According to SevenNet-l3i5+D3(BJ) (machine-learned potential), LiNbO3-type MgSiO3 has a K0 of 224 GPa. Experiment gives MgSiO3 (akimotoite) a bulk modulus of 212 GPa (adiabatic).
According to PBEsol+D3(BJ), orthorhombic Mg2Na4SeS3 [Fmm2, No. 42] has an average electron effective mass of 0.28 m0.
At the PBEsol level, LiSi2N3 [Cmc21] shows a volume of 10 Å³ per atom.
At the PBEsol level, tetragonal ScMgSe2I [I-4m2, No. 119] shows a lowest zone-centre optic mode frequency (negative when imaginary) of 34.41 cm-1.
According to PBEsol, substitutional Pd (PdAg) in Ag (substitution level 1/27) has a unit-cell edge length a of 4.046 Å, an average of the 12 shortest interatomic distances from the doping site of 2.849 Å and an atomic volume change ΔΩ/Ω0 of -0.507 %.
At the RPBE level, an ultrathin sheet of Mo4Se5STe2 (remark: doubtful) shows a conduction band minimum below the vacuum level of 3.7 eV.
According to PBEsol, a (110)-oriented tetragonal CaSrSbI surface [P4/mmm, No. 123] (16.5 Å thick film) has an ionisation energy of 3.5 eV.
According to LDA, an ultrathin sheet of 3R-WS2 (3L) (remark: doubtful) has a conduction band minimum below the vacuum level of 4.2 eV.
At the BLYP+D3(BJ) level, a neutral vacant Se site (VSe) (site 4 of 4) in trigonal Sn3S2Se4 [P3m1, No. 156] (36-atom supercell) shows a calculated width of the largest electronic gap close to EF of 0.206 eV and a calculated energy separation between the highest filled and lowest empty states of 0.206 eV.
According to r²SCAN, a (100) slab of orthorhombic niobium tungsten oxide (NbWO4) [Cmmm, No. 65] (10.6 Å thick film) has a density of electronic states g(E) within roughly 0.2 eV on either side of the Fermi level of 0.479 states/eV per atom.
At the PET-OMat-S (machine-learned potential) level, a neutral vacant Cr site (VCr) in tetragonal chromium silicide (CrSi2) [I4/mmm, No. 139] (27-atom simulation cell, Cr-rich chemical potentials) shows a defect formation enthalpy ΔHf of 3.3 eV.
According to WC, a (111)-oriented cubic Cr surface [Im-3m, No. 229] (7.3 Å thick film) has a density of electronic states g(E) within roughly 0.2 eV on either side of the Fermi level of 0.964 states/eV per atom.
According to PBE, Si substituting for As (next to 4 In) in In2GaAs2Sb [P3m1] (1 in 8) has a density of electronic states g(E) within roughly 0.4 eV on either side of the Fermi level of 0.151 states/eV per atom.
According to PBEsol, a (100)-oriented tetragonal Ta-Ga-Al compound TaGa2Al surface [I-4m2, No. 119] (3.8 Å thick film) has a work function φ of 4.1 eV.
At the PET-OMAD-S (machine-learned potential) level, a (010)-oriented orthorhombic SiO2 surface [Pna21, No. 33] (10.7 Å thick film) shows a surface energy σ of 2.0 J/m². Experiment gives SiO2 (phase not stated) a mean surface energy of 0.287 J/m² (surface free energy in vacuo).
According to PBEsol, tetragonal Ga2Fe6Mn6AsP [I-42m, No. 121] has a volume of 11 Å³ per atom.